Calculated properties

Compound & Symmetry & Case & Method & Remark & Result \\
\hline
lithium orthoantimonate & P2/c & Mg replacing Li (MgLi), 2e site at (0, 0.07, 0.25), most favorable growth conditions for the defect & r2SCAN with HSE06 band edges & - & defect formation enthalpy with the Fermi energy at midgap -0.32 eV \\
cadmium telluride & - & Cd monovacancy next to As replacing Te (VCd–AsTe) & HSE & As_Te–v_Cd can rearrange into a lower defect & E$_{bind}$ (Fermi energy at the conduction band edge, positive means attraction) -0.92 eV \\
ZnSiSb$_2$ & I$\bar{4}$2d & Zn monovacancy (VZn) & r2SCAN+rVV10 with HSE06 band edges & - & acceptor ionization energy (0/−) 0.01 eV; (0/−) level's depth below the conduction band minimum 1.16 eV; (−/2−) level relative to the valence band maximum 0.06 eV; (−/2−) level's depth below the conduction band minimum 1.12 eV \\
B-niobium pentoxide & - & Mo replacing Nb (MoNb) & r2SCAN with HSE06 band edges & - & emission bandwidth at room temperature for hole capture by a center of charge 0 0.62 eV \\
Mg$_3$ZnTe$_4$ & P$\bar{4}$3m & Ho replacing Zn (HoZn) & HSE & 4f levels left out & (+/0) level relative to the valence band maximum 2.77 eV; donor ionization energy (+/0) 0.05 eV \\
lanthanum scandium copper silicide LaScCu2Si2 & P-3m1 & (0001)-oriented surface, terminated by Si over Cu and, on the other side, terminated by La over Si & r²SCAN & - & average surface energy 1.53 J/m2; average of the principal surface stresses (mean of both faces, tension positive) 1.0 N/m \\
Zn$_3$P$_2$S$_8$ & P$\bar{4}$n2 & antisite Zn on the S sublattice (ZnS), on the 8i (0.02, 0.75, 0.86) site & r2SCAN with HSE06 band edges & - & unpaired-spin count for q = +2 0.00; unpaired-spin count for q = 0 0.00; unpaired-spin count for q = -1 1; unpaired-spin count for q = -2 0.00 \\
Sc$_8$C$_3$N & R$\bar{3}$m & (01$\bar{1}$5) surface plane, terminated by 2 Sc, with 2 C beneath and, on the other side, terminated by 2 Sc, with CN beneath & r²SCAN & - & average surface energy 1.42 J/m2; average of the principal surface stresses (mean of both faces, tension positive) 1.1 N/m \\